Calculated properties

rev-vdW-DF2 run on OH-terminated monoclinic ZrO2(001) (7.5 bridging OH nm⁻²), band of the bend of OH bonded to two Zr (the 2nd highest in wavenumber of 4 such; one mode per cell) at the reacting site after the step O-H* + MoO2Cl2 → O-MoO2Cl* + HCl, cell area 1.1 nm² (remark: such values missed their lab check in r2SCAN+rVV10; the product may have lower forms) finished: harm. freq. = 1069 1/cm
r2SCAN meta-GGA run on boron nitride (F-43m, cubic), H in an interstitial position paired with a B-site vacancy (H_i–V_B), charge -2, C3v symmetry, local vibrational mode: the only one, mainly a stretch of N-H finished: harm. freq. = 2871 1/cm, harmonic frequency with the defect's H replaced by D = 2104 1/cm, harmonic LVM frequency for ¹⁵N instead of ¹⁴N at one nitrogen located 1.05 Å from the defect hydrogen = 2865 1/cm
rev-vdW-DF2 run on (101) surface of α-cristobalite SiO2 with 4.9 Q³ silanols/nm², band of the O-H stretch of weakly hydrogen-bonded OH bonded to Si (one mode per cell) at the reacting site before the step O-SiMe3* + SiH2(NEt2)2 → O-SiH2(NEt2)* + SiMe3(NEt2) (earlier: SiMe3(NMe2) binds at O-H and loses NMe2 as HNMe2), cell area 1.6 nm² (remark: such values missed their lab check in r2SCAN+rVV10) finished: harm. freq. = 3535 1/cm
DFT (PBEsol) run on hydroxylated α-Al2O3(0001), with 15.3 bridging OH per nm², band of the bend of OH bonded to two Al (the highest in wavenumber of 3 such; one mode per cell) at the reacting site after the step O-SiMe3* + Al2Me6 → O-Al2Me5* + SiMe4 (earlier: SiMe3(NMe2) binds at O-H and loses NMe2 as HNMe2), 1.4 nm² cell (remark: such values missed their lab check in r2SCAN+rVV10; the product may have lower forms) finished: harm. freq. = 1034 1/cm
r²SCAN+rVV10 run on a-InGaZnO4 terminated by OH at an areal density of 6.9 nm⁻², band of the bend of OH bonded to Ga and In (the 4th highest in wavenumber of 4 such; one mode per cell) at the reacting site before the step O-H* + O-AlCl2* → (O)2AlCl* + HCl (earlier: AlCl3 monomer binds at O-H and loses Cl as HCl), cell area 1.2 nm² (remark: such values missed their lab check in r2SCAN+rVV10; one small patch, and a learned potential made the glass; other bonds also changed, which the equation doesn't show) finished: harm. freq. = 600 1/cm, harmonic frequency with H replaced by D = 466 1/cm
rev-vdW-DF2 run on bare ruthenium (0001) substrate, band of the symmetric Ru-C stretch of CH3 bonded to three Ru (one mode per cell) at the reacting site after the step NMe2* → NMe* + CH3* (earlier: NMe2 is adsorbed alone), cell area 1.0 nm² (remark: such values missed their lab check in r2SCAN+rVV10; the product may have lower forms) finished: harm. freq. = 383 1/cm
r²SCAN+rVV10 run on hydroxylated monoclinic HfO2(-111), with 2.3 terminal OH and 2.3 bridging OH per nm², band of the O-H stretch of OH bonded to Hf (one mode per cell) at the reacting site after the step O-H* + O-Hf(OH)3* → (O)2Hf(OH)2* + H2O (earlier: HfCl4 binds at O-H and loses Cl as HCl, then H2O replaces the grafted group's Cl with OH, releasing HCl (three times)), 1.3 nm² cell (remark: such values missed their lab check in r2SCAN+rVV10; the product may have lower forms) finished: harm. freq. = 3925 1/cm, ν_anh (Morse estimate) = 3740 1/cm, harmonic frequency with H replaced by D = 2861 1/cm
HSE06 at r²SCAN's lattice run on argutite (germanium dioxide), N at the O position paired with N at the O position (N_O–N_O), charge -1, C1 symmetry, local vibrational mode: the highest of 2 (remark: its lab check passed, but had no case like this) finished: harm. freq. = 984 1/cm